Compound & Space group & Case & Functional & Remark & Result \\
\hline
Sc4Pd2Ag(0001) slab & R-3m & 22.2 Å slab & GGA-PBEsol & - & E_surf 1.11 J/m^2 \\
MnFe2Co & - & (11-20)-oriented slab, ≈7 Å thick, Mn → Ni substitution at the outermost Mn sites & GGA-PBEsol & doubtful & density of states within about 0.2 eV of the Fermi energy 1.258 states/eV per atom; spin polarization near the Fermi level -10.94 %; maximum local spin moment 2.713 μ_B \\
CsRb3Li4Si2O8 & P1 & - & MS-PBEl & - & calculated VBM–CBM gap 4.86 eV \\
omega-phase Ti & - & substitutional Pd (11-fold site), 1 out of 36 & HSE06 & - & density of states within about 0.4 eV of the Fermi energy 0.672 states/eV per atom \\
LaYSc2O6 & Pmn21 & neutral La vacancy, 40-atom host supercell & HSE06 & - & calculated widest band gap in the vicinity of the Fermi level 4.092 eV; calculated E_gap (HOMO-LUMO) 1.589 eV; net μ_spin per cell 3 μ_B; maximum local spin moment 0.797 μ_B \\
Pd4Ga3Sn & R3 & - & r²SCAN & - & average volume per atom 15.8 Å^3/atom \\
V2CGe & R3m & neutral C vacancy, relative to the pure elements, supercell of 28 atoms & r²SCAN & - & defect formation energy 1.99 eV \\
HoVO4 & I41/amd & - & r²SCAN & - & magnetization M 0.67 μ_B/atom \\
WRu12 & Im-3 & Mn substituting for Ru, 1 out of 24 & r²SCAN & - & density of states within about 0.4 eV of the Fermi energy 1.052 states/eV per atom; spin polarization near the Fermi level -0.19 %; net μ_spin per cell 2.894 μ_B; maximum local spin moment 3.423 μ_B \\
β-H2CoO2 & - & - & rMGGAC & - & density of states within about 0.2 eV of the Fermi energy 0.992 states/eV per atom; spin polarization near the Fermi level -100 %; maximum local spin moment 2.768 μ_B \\
Al5P3As2 & C2 & neutral P vacancy (site 2 of 2), 30-atom cell, from the pure elements & GGA-PBEsol & - & defect formation energy 4.00 eV \\
Ba2La4Sb3O2(101) slab & I4/mmm & 14.5 Å slab & GGA-PBEsol & - & E_surf 0.78 J/m^2 \\